Calculated properties

compound; space group; theory; bulk modulus K [GPa]
Al2Cu2NbSc; No. 122; r²SCAN; 116
CoSi2Sm; No. 63; r²SCAN; 130
Cu2FeLaMnO12Tc3; No. 1; r²SCAN+U+rVV10; 218
Bi2RuO5; P21/c; r²SCAN; 75
Co2CuAl3; P-3m1; r²SCAN; 159
TiVCoRuAs2; P21/m; r²SCAN; 183
NiV3Y2; No. 5; r²SCAN; 76
BaMgPb; No. 129; r²SCAN; 31
Al5C3N; No. 186; r²SCAN; 176
BaN2O4Zr3; No. 12; r²SCAN; 87
Mn2NiGe2; P-6m2; r²SCAN; 111
CNi2Sc4; No. 227; GGA-PBEsol; 115
Co3Ni; No. 223; r²SCAN; 214
PtGa; P213; r²SCAN; 192
O8P2V3; No. 64; r²SCAN+U; 153
MgO6Sr3Tc; No. 167; r²SCAN; 115
B8Ba4O24SiTi3; No. 167; r²SCAN+rVV10; 113
CoFe7Zr4; No. 164; r²SCAN; 136
Bi2Mn2O3S2; No. 119; r²SCAN+rVV10; 77
F4Fe2O; No. 14; r²SCAN+U; 83
C2Cr3LiO12Sc2; No. 2; r²SCAN; 85
CoGe2Ni3; No. 11; r²SCAN; 189
GaMnPd2; No. 139; r²SCAN; 152
Ca6O8Tc; No. 225; r²SCAN; 113